Task: estimate the PET-OMat-S (machine-learned potential) result for MgCa<sub>3</sub>Te<sub>4</sub> [P-43m].
Answer: κ<sub>l</sub>,avg (300 K) 2.100 W/(m·K) and orientation-averaged phonon thermal conductivity at 300 K for isotopically pure material 2.131 W/(m·K)

Task: estimate the vdW-DF2 result for MnCr2Te4 [P-1].
Answer: calculated energy gap 0.00 eV

Task: estimate the PBEsol result for SnCa<sub>3</sub>Se<sub>4</sub> [Pm-3m].
Answer: incompressibility 52 GPa

Measurements on La2O3 (C-form, Ia-3) find an optical gap of 5.6 eV (film, onset of strong absorption, UV absorption edge).
Task: estimate the sX-LDA result for hexagonal La2O3 [P-3m1] (+5.4% shear strain between [1-100] and [0001]).
Answer: calculated direct gap E<sub>g</sub>,dir 5.094 eV